DFT results

the aqueous oxidation of the Si-H bond of Si-H at a corner of a ten-atom cage cut from silicon and capped with H, as on a (111) face (a cluster model of silicon) by H2SO5 (3 extra explicit H2O, preassociated etchant at 1 mol/L, concerted oxidation) was studied in ωB97M-V/C-PCM//B3LYP-D4 (remark: this method missed its lab check; probably too high, as this functional overestimates saddles with a long O-O bond), where its ΔG_TS relative to separated reactants, Si-O formation, H-O formation, Si-H scission, O-O scission and H transfer, 25 °C equals 145.1 kJ mol⁻¹.

the solution-phase Si-Si bond oxidation of Si(SiH3)(OH)2-SiH3 (Si cluster model, oxidizer: H2SO5, solvent: water) (3 extra explicit H2O, preassociated etchant at 1 mol/L, concerted oxidation) was studied in ωB97M-V/C-PCM//B3LYP-D4 (remark: this method missed its lab check), where its Gibbs energy of the transition state relative to the separated reactants (2 Si-O bonds form, Si-Si breaks, O-O breaks and 2 H transfers, 25 °C) equals 97.1 kJ mol⁻¹.

acid-promoted hydrolysis of the Hf–N linkage in Hf(OH)3-NHHf(OH)3, a molecular model of surface-oxidised hafnium nitride, by H3O⁺ in the aqueous phase (hydrolysis reaction, 3 additional explicit waters, etchant concentration 1 mol/L) was studied in ωB97M-V/SMD//B3LYP-D4 (remark: this method missed its lab check; the vibrations don't confirm a saddle; includes the metal's uptake of water; the metal may hold too few waters; forms with a further bridge, which can be much lower, were left out), where its ΔG‡ (Hf–N cleavage, 25 °C, vs. separated reactants) equals -142.5 kJ mol⁻¹.

Within ωB97M-V/C-PCM//B3LYP-D4, the aqueous oxidation of the Si-H bond of Si-H at a corner of a ten-atom cage cut from silicon and capped with H, as on a (111) face (a cluster model of silicon) by H2O2 with HCl (3 extra explicit H2O, preassociated etchant at 1 mol/L, concerted oxidation) (remark: this method missed its lab check; probably too high, as this functional overestimates saddles with a long O-O bond) is found to have a Gibbs energy barrier at 25 °C measured from the free reactants (Si-H and O-O bond scission, Si-O and H-O bond formation, transfer of 2 H) of 139.1 kJ mol⁻¹.

Within r²SCAN-D4/SMD//B3LYP-D4, the oxidative attack of aqueous H2O2, together with HCl, on the Ge–Si bond of the SiGe model cluster GeH2(SiH3)-SiH3 (3 extra explicit H2O, preassociated etchant at 1 mol/L, concerted oxidation) (remark: this method missed its lab check) is found to have a G_TS − G_reactants (separated reactants) for forming Ge-O and Si-O, breaking Ge-Si and O-O and transferring 2 H, at 25 °C of 99.5 kJ mol⁻¹.

Within ωB97M-V/SMD//B3LYP-D4, aqueous-phase oxidative attack of H2SO5 on the Ge–Ge bond of a Ge(GeH3)3-GeH3 cluster representing germanium (3 extra explicit H2O, preassociated etchant at 1 mol/L, concerted oxidation) (remark: this method missed its lab check; probably too high, as this functional overestimates saddles with a long O-O bond) is found to have a Gibbs energy of the transition state relative to the separated reactants (2 Ge-O bonds form, Ge-Ge breaks, O-O breaks and 2 H transfers, 25 °C) of 142.5 kJ mol⁻¹.

NH3-assisted hydrolysis of the Ta–O bond in the Ta2O5 cluster model TaO(OH)2-OTaO(OH)2 in aqueous solution (hydrolysis reaction, 3 additional explicit waters, etchant concentration 1 mol/L) was studied in r²SCAN-D4/SMD//B3LYP-D4 (remark: this method missed its lab check; no saddle was found, so a constrained structure stands in for it; includes the metal's uptake of water; the metal may hold too few waters; forms with a further bridge, which can be much lower, were left out), where its ΔG‡ (Ta–O cleavage, 25 °C, vs. separated reactants) equals -60.7 kJ mol⁻¹.

Within LC-ωPBE-D3(BJ)/SMD//B3LYP-D4, the SiH3-SiH3 + HF reaction in water (Si–Si cleavage, cluster model of Si) (with 1 more explicit water and 1 M etchant, direct path bypassing any adduct) (remark: this method missed its lab check; a structure keeps a stray imaginary mode) is found to have a ΔG‡ relative to separated reactants (Si-F forming, Si-Si breaking, 2 H transfers, 25 °C) of 157.1 kJ mol⁻¹.

NH3-assisted hydrolysis of the Al–N bond in the AlN cluster model Al(OH)2(H2O)-NHAl(OH)2(H2O) in aqueous solution (hydrolysis reaction, 3 additional explicit waters, etchant concentration 1 mol/L) was studied in LC-ωPBE-D3(BJ)/SMD//B3LYP-D4 (remark: this method missed its lab check; includes the metal's uptake of water; the metal may hold too few waters; forms with a further bridge, which can be much lower, were left out), where its ΔG‡ (Al–N cleavage, 25 °C, vs. separated reactants) equals 28.3 kJ mol⁻¹ and its G_rel of the product complex (25 °C, reference: infinitely separated reactants) equals -69.2 kJ mol⁻¹.

Within ωB97M-V/C-PCM//B3LYP-D4, the aqueous oxidation of the Si-H bond of an edge SiH-H group on an H-capped ten-atom silicon cage modelling the Si(100) face, by H2O2 with HCl (3 extra explicit H2O, preassociated etchant at 1 mol/L, concerted oxidation) (remark: this method missed its lab check; probably too high, as this functional overestimates saddles with a long O-O bond) is found to have a ΔG_TS relative to separated reactants, Si-O formation, H-O formation, Si-H scission, O-O scission and H transfer, 25 °C of 141.9 kJ mol⁻¹.

Within ωB97M-V/C-PCM//B3LYP-D4, the aqueous reaction of the OH⁻ ion with NbO(OH)2-NHNbO(OH)2 (a model cluster for the oxidised surface of niobium nitride) that breaks the Nb–N bond (hydrolysis reaction, 3 additional explicit waters, etchant concentration 1 mol/L) (remark: this method missed its lab check; includes the metal's uptake of water; the metal may hold too few waters; forms with a further bridge, which can be much lower, were left out) is found to have a ΔG‡ (Nb–N cleavage, 25 °C, vs. separated reactants) of -131.9 kJ mol⁻¹ and a G_rel of the product complex (25 °C, reference: infinitely separated reactants) of -196.9 kJ mol⁻¹.

wet-chemical Ge-H bond oxidation by aqueous H2SO5 in a GeH(SiH3)2-H cluster representing SiGe (3 extra explicit H2O, preassociated etchant at 1 mol/L, concerted oxidation) was studied in ωB97M-V/C-PCM//B3LYP-D4 (remark: this method missed its lab check; probably too high, as this functional overestimates saddles with a long O-O bond), where its ΔG_TS relative to separated reactants, Ge-O formation, H-O formation, Ge-H scission, O-O scission and H transfer, 25 °C equals 144.3 kJ mol⁻¹.